{"formula": "amorphous InGaZnO_x (In/Ga/Zn molar ratio 4/2/3)", "case": "O atom (bonded to 2 In, 1 Ga and 1 Zn; 2.83 Å from the defect) at an O vacancy (charge +2; the missing O was bonded to 4 In; nearest metals In at 2.3 Å, In at 2.3 Å, In at 2.6 Å, In at 2.6 Å and In at 3.3 Å)", "xc": "LAK on r2SCAN geometries", "remark": "such values missed their lab check; a learned potential made the glass; the sign means little, as η is near 1", "¹⁷O quadrupole coupling constant (C_Q) [MHz]": -3.14}
{"formula": "Si(001)-(2×1)-H surface", "case": "reaction H* + H* → H2(g) (recombinative desorption) at neighbouring atoms of two dimers in one row (Si-H and Si-H), A = 2.36 nm² per surface cell", "xc": "ωB97M-V//r2SCAN+rVV10", "remark": "r2SCAN+rVV10 missed its lab check on barriers", "forward reaction barrier, E_a,fwd [eV]": 2.84, "backward barrier from the adsorbed products [eV]": 0.18, "E_a,overall incl. desorption (largest energy increase from any state to a later one) [eV]": 2.84}
{"formula": "low-density amorphous InGaZnO4 (5.24 g/cm³)", "case": "Zn atom (bonded to 4 O; 2.54 Å from the defect) at interstitial H (charge -1; as a hydroxyl; nearest metals Zn at 2.5 Å, In at 2.7 Å, Zn at 2.7 Å, Ga at 3.0 Å and Zn at 3.2 Å)", "xc": "HSE06 on r2SCAN geometries", "remark": "such values missed their lab check; a learned potential made the glass; metals trap two of the electrons, and in HSE06 such forms are almost never as stable as charge +1; includes a lasting rearrangement of the glass", "⁶⁷Zn NMR quadrupolar coupling parameter C_Q [MHz]": -27.0}
{"formula": "Pt", "sg": "Fm-3m", "case": "shear displacement of 1/2[110] across the (001) slip plane", "xc": "RPBE on r2SCAN geometries", "remark": "not checked against measurements", "unstable stacking energy, atoms relaxed only perpendicular to the fault plane [mJ/m²]": 474}
{"formula": "amorphous InGaZnO_x (In/Ga/Zn molar ratio 1/3/2)", "case": "O atom (bonded to 1 In and 2 Ga; 3.68 Å from the defect) at an O vacancy (charge +2; the missing O was bonded to 1 In, 1 Ga and 1 Zn; nearest metals In at 2.4 Å, Zn at 2.4 Å, Ga at 3.2 Å, Ga at 3.3 Å and In at 3.4 Å)", "xc": "r2SCAN meta-GGA", "remark": "such values missed their lab check; a learned potential made the glass; includes a lasting rearrangement of the glass", "¹⁷O quadrupole coupling constant (C_Q) [MHz]": 5.89, "quadrupolar asymmetry parameter η_Q": 0.33}
{"formula": "wurtzite AlN doped with 16.7% Gd on the cation sites", "case": "(0001) film with ε_xx = ε_yy = -2% in the film plane, one Al40Gd8N48 SQS supercell, all dipoles reversed together via the layered hexagonal structure", "xc": "GGA-PBEsol", "remark": "not checked against measurements", "polarisation switching barrier [meV per formula unit]": 518.0, "E_reversed − E_initial (dopants fixed in place) [meV per formula unit]": 8.1}
{"formula": "the reaction HCOOH* → COOH* + H* on Mo(110) precovered with 6.2 O per nm²", "case": "1.12 nm² cell", "xc": "RPBE//rev-vdW-DF2", "remark": "the layer rearranges into a higher form than its reference, and a lower one may exist; the barrier may be too high, as the path starts above the reactants' lowest state", "activation energy (E_a) relative to the adsorbed reactant state [eV]": 0.27}
{"formula": "pristine Co(0001)", "case": "surface Co atom (bonded to 9 Co, and to As of the adsorbate; level with the adsorbate-free surface's top heavy atom; one of 2 alike) beside reacted AsH3 (split into As (on Co) and 3 × H (on Co)), at a coverage of 1.19/nm²", "xc": "RPBE ΔSCF on r2SCAN+rVV10 geometries", "remark": "its lab check passed, but had no case like this; its calibration, in a metal, may not carry over; other products may be lower; about the mean of a spin-split line", "binding energy E_b of the cobalt 2p3/2 level with respect to the Fermi energy after calibration to one experimental line [eV]": 778.22}
{"formula": "gaseous MoCp(CO)2", "case": "name: dicarbonyl(cyclopentadienyl)molybdenum", "xc": "r2SCAN-D4//ωB97X-D3(BJ)", "remark": "a ground state's spin is unsure", "IE_ad [eV]": 7.02}
{"formula": "the gas-phase dissociative ionization e⁻ + MoCp(CO)2(NO) → Mo(CO)2(NO)⁺ + Cp + 2 e⁻", "xc": "r2SCAN-D4//ωB97X-D3(BJ)", "remark": "not checked against measurements", "thermochemical threshold E_th(0 K) [eV]": 11.71}
{"formula": "Si(001)-(2×1), otherwise clean, 1 subsurface Ga atom under the site", "case": "reaction Cl* + H* → HCl(g) (recombinative desorption) at the two atoms of one dimer (Si-Cl and Si-H), A = 2.36 nm² per surface cell", "xc": "rev-vdW-DF2//r2SCAN+rVV10", "remark": "r2SCAN+rVV10 missed its lab check on barriers; a lower path may exist; no saddle was found", "forward reaction barrier, E_a,fwd [eV]": 2.55}
{"formula": "a-InZnO (In:Zn = 1:3)", "case": "Zn atom (bonded to 4 O; to 3 O without the defect; 2.35 Å from the defect) at an O vacancy (charge 0; the missing O was bonded to 2 In and 2 Zn; nearest metals In at 1.7 Å, Zn at 2.3 Å, In at 2.5 Å, Zn at 2.6 Å and Zn at 3.1 Å)", "xc": "HSE06 on r2SCAN geometries", "remark": "such values missed their lab check; a learned potential made the glass; it may ionize in a larger cell; includes a lasting rearrangement of the glass; the sign means little, as η is near 1", "⁶⁷Zn NMR quadrupolar coupling parameter C_Q [MHz]": 20.7}
{"formula": "gas-phase dissociative electron attachment e⁻ + GaCl(NMe2)2 → Ga(NMe2)2⁻ + Cl", "xc": "r2SCAN-D4//ωB97X-D3(BJ)", "remark": "not checked against measurements", "thermochemical threshold E_th(0 K) [eV]": 2.88}
{"formula": "hydrogenated a-SiCN containing 39 atom % H (Si36N22C28H54 supercell)", "case": "reaction Si-H + HF → Si-F + H2 of one molecule with one Si-H bond, lowest obtained in a survey of bonds of the same type", "xc": "r2SCAN on r2SCAN+rVV10 geometries", "remark": "barely checked against measurements; the glass is a bond-switching model; probably about 0.2 eV too low, to judge by coupled cluster on molecules", "transition-state energy relative to the gas-phase molecule and pristine glass [eV]": 0.66}
{"formula": "regular O atom near the a-Al2O3/a-InGaZnO4 interface", "case": "0.6 Å into the amorphous Al2O3 from interface 1, total charge +1, reaction: O-H → H on another O, sought towards the channel's middle", "xc": "HSE06 hybrid DFT", "remark": "one path at one site in one model; not checked against measurements", "forward activation energy [eV]": 0.53, "reverse reaction barrier [eV]": 1.66, "energy of the final state relative to the initial state [eV]": -1.13}
{"formula": "gaseous SiCl4(NHMe2)⁻", "case": "doublet, anion of: tetrachloro(dimethylamine)silicon", "xc": "ωB97X-D3(BJ)", "Hirshfeld charge on Si [e]": 0.17, "lowest Hirshfeld (stockholder) charge at any one chlorine centre [e]": -0.37, "highest Hirshfeld charge on any Cl atom [e]": -0.23, "Hirshfeld charge on the dimethylamine ligand [e]": 0.04, "Hirshfeld spin population on the Si atom": 0.47, "minimum Hirshfeld atomic spin population ρ_s(Cl)": 0.01}